Calculations on NiAgCu₅ (space group I4mm) with SevenNet-0 (machine-learned potential) yield a shear modulus (Hill average) of 37.32 GPa, a Young's modulus (Hill average) of 102.6 GPa, an elastic constant C11 of 187.8 GPa, an elastic constant C12 of 100.0 GPa, an elastic constant C13 of 124.2 GPa and an elastic constant C33 of 153.5 GPa.